First-principles data

The reaction O-H* + Hf(NEtMe)4 → O-Hf(NEtMe)3* + HNEtMe (first ligand exchange) on hydroxylated (101) surface of α-cristobalite SiO2, 4.9 OH nm⁻², all single silanols (surface cell area 1.63 nm²) was studied in RPBE//r²SCAN+rVV10 (remark: not checked against measurements; other bonds change too), where its energy of the separated products relative to the separated reactants equals -1.15 eV, its pre-desorption reaction energy, from separated reactants to adsorbed products equals -0.60 eV and its desorption energy of the gaseous product equals -0.55 eV.

the reaction Ru(Cp)* → Ru* + (Cp)* on Ru(0001) was studied in RPBE//rev-vdW-DF2 (remark: this method puts whole depositions too far uphill), where its ΔE_rxn (species adsorbed separately) equals 0.59 eV.

Within HSE06-D3(BJ)//r²SCAN+rVV10, the reaction O-H* + HfCp2Cl2 → O-Hf(C5H5)2Cl* + HCl (HfCp2Cl2 = dichlorobis(cyclopentadienyl)hafnium) on a-HfO2 with an OH site density of 6.7 sites/nm² (1.19 nm² surface unit cell) (remark: not checked against measurements; one patch of a glass that a learned potential made) is found to have a reaction energy before product desorption, relative to the separated reactants of -1.02 eV, a reaction energy between isolated reactants and isolated products of -0.49 eV and a desorption energy of the gaseous by-product of 0.53 eV.

The etch step *NH2 + *NH → *N + NH3(g) (NH3 forming from NH2 and a neighbouring NH; once the site has reacted with 3 HCl) on bare TiN(100) (1.16 nm² cell) was studied in rev-vdW-DF2//r²SCAN+rVV10 (remark: not checked against measurements; the initial surface has a lower form; the initial surface may have a lower form), where its ΔE to the separated products equals -0.40 eV.

Within rev-vdW-DF2, NH2N* → NH2* + N* on Rh(111) (remark: not checked against measurements) is found to have a ΔE_rxn (species adsorbed separately) of -1.07 eV.

Within optB88-vdW//rev-vdW-DF2, the elementary step CH2CH* → CH2* + CH* on Si-terminated RhSi(011) in the MnP structure (b < a < c setting) (remark: not checked against measurements) is found to have a ΔE_rxn (species adsorbed separately) of 1.06 eV.

The etch step HCl(g) → Cl (on 1 Ti) + H (on 1 O) (HCl splitting its H-Cl bond, starting over Ti and O) on SrTiO3(001) (tetragonal phase, TiO2 termination, no adsorbates) (surface unit cell of 1.21 nm²) was studied in HSE06-D3(BJ)//r²SCAN+rVV10 (remark: not checked against measurements), where its E(product) − E(separated reactants) equals -1.97 eV.

Within optB88-vdW//rev-vdW-DF2, CCHCHCCHC(ads) → CCHCHC(ads) + CHC(ads) on C54-phase TiSi2(111) with Si termination (remark: not checked against measurements; the surface itself rearranges) is found to have a ΔE_rxn (species adsorbed separately) of 0.68 eV.

The reaction MoCl5 → MoCl4* + Cl* at a full inhibitor layer of acetylacetone (enol) (bound by Hacac + OH* → C5H7O2* + H2O; 3.0 per nm²), less one molecule per cell, on hydroxylated monoclinic ZrO2(-111), with 4.5 bridging OH per nm² (1.33 nm² cell) was studied in r²SCAN+rVV10 (remark: not checked against measurements; the reference layer relaxed to a lower form), where its reaction energy before product desorption, relative to the separated reactants equals -1.96 eV.

Within r²SCAN+rVV10, the reaction Hf(NMe2)4 → C8H23HfN4* + H* (by C-H scission, on the surface's metal atoms; Hf(NMe2)4 = tetrakis(dimethylamido)hafnium) on W(110) surface covered by half a monolayer of oxygen on triply coordinated sites in a (2×1) pattern (1.13 nm² surface unit cell) (remark: not checked against measurements) is found to have a reaction energy before product desorption, relative to the separated reactants of -2.67 eV.

MoBr3* → MoBr2* + Br* on Mo(111) was studied in r²SCAN+rVV10//rev-vdW-DF2 (remark: this method puts whole depositions too far uphill), where its ΔE_rxn (species adsorbed separately) equals -0.14 eV.

Within rev-vdW-DF2, Ta(NH)F* → Ta(HF)N* on the N-terminated ε-TaN(10-11) surface (remark: this method puts whole depositions too far uphill) is found to have a ΔE_rxn (species adsorbed separately) of 3.10 eV.

Within r²SCAN+rVV10, the reaction O-H* + HfCp2Me2 → O-Hf(C5H5)Me2* + CpH (HfCp2Me2 = bis(cyclopentadienyl)dimethylhafnium) on amorphous MoO3 with 4.1 OH per nm² (a model of molybdenum's native oxide) (1.46 nm² cell) (remark: not checked against measurements; one patch of a glass that a learned potential made) is found to have a reaction energy between isolated reactants and isolated products of -0.67 eV.

Within r²SCAN+rVV10//rev-vdW-DF2, the reaction AlH(acac)* → Al(acac)* + H* on Co(0001) (acac: acetylacetonate) (remark: this method puts whole depositions too far uphill) is found to have a ΔE_rxn (species adsorbed separately) of -0.14 eV.

the reaction Mo(NH)F3* → Mo(NH)F2* + F* on Mo/N-terminated β-Mo2N(001) was studied in optB88-vdW//rev-vdW-DF2 (remark: this method puts whole depositions too far uphill), where its ΔE_rxn (species adsorbed separately) equals 0.47 eV.

The etch step *ReF3 + *F → ReF4(g) (the Re is an adatom, and takes F from the terrace) on Re(0001) with 8.6 F/nm² on the terrace (surface unit cell of 1.05 nm²) was studied in RPBE//r²SCAN+rVV10 (remark: not checked against measurements), where its surface reaction energy before product desorption equals -0.37 eV.